The reaction Si-N + HBr → Si-Br + H-N of one molecule with one Si-N bond in amorphous Si28B24N54C8H10 cell representing SiBCN with 8 at.% H (at one 1.76 Å Si–N bond chosen for a low-energy transition state, attacked Si bonded to 4 N, leaving N bonded to 1 H and 2 Si at 123° and 123° to that bond, in the product) was studied in r2SCAN+rVV10 (remark: the glass is a bond-switching model; the molecule splits at another bond first; the attacked bond doesn't fully break), where its Si···N separation of the attacked centre and the leaving atom equals 2.15 Å, its Si–Br distance (attacked atom to the molecule's Br) equals 2.40 Å, its distance between the attacking molecule's bromine and the transferring hydrogen equals 2.78 Å and its distance between the leaving N and the transferred H equals 1.03 Å. Within r2SCAN+rVV10, the reaction Si-N + H2 → Si-H + H-N of one molecule with one Si-N bond in amorphous Si4O5N2 (at one 1.73 Å bond picked as typical, with the attacked Si bonded to 2 O and 2 N, and the leaving N to 3 Si at angles of 131° and 131° to the bond, in the product) (remark: a learned potential made the glass; the attacked bond doesn't fully break) is found to have a Si···N separation of the attacked centre and the leaving atom of 1.95 Å, a d(Si–H) between the attacked atom and the attacking atom from the molecule of 1.53 Å, a H···H distance (attacking atom of the molecule to transferred atom) of 3.25 Å and a distance between the leaving N and the transferred H of 1.02 Å.